Calculated properties

[r2SCAN+rVV10] Ba6RuSn2 [Fm-3m], (110) surface: work function = 2.18 eV
[r2SCAN] TaCd6Al2 (0 0 1) [I4/mmm, No. 139]: work function = 4.22 eV
[r2SCAN] Ti2O3 (1 3 0) [Immm, No. 71]: work function = 2.73 eV [observed: Ti2O3 (R-3c): work function = 3.9 eV (single crystal, (10-12) face, UHV cleaved)]
[r2SCAN] PrNi2Sb2 (1 0 0) [P4/nmm, No. 129], spin-unpolarized: work function = 4.07 eV
[r2SCAN] CuGa5O8 (1 0 0) [F-43m, No. 216]: work function = 3.76 eV
[r2SCAN+rVV10] Tb5Ag2Sb (0 1 0) [Pna21, No. 33]: work function = 2.87 eV
[r2SCAN] Lu2InSi2 (1 1 0) [P4/mbm, No. 127]: work function = 3.64 eV
[r2SCAN] WMoC (1 1 0) [P21/c, No. 14]: work function = 4.00 eV